{"compound": "RbGeSbTe3", "space_group": "P21/m", "method": "r2SCAN+rVV10", "distance to the next valence band [eV]": 0.22}
{"compound": "Cl₃ILa₄O₄", "space_group": "No. 99", "method": "r2SCAN+rVV10", "distance to the next valence band [eV]": 0.00}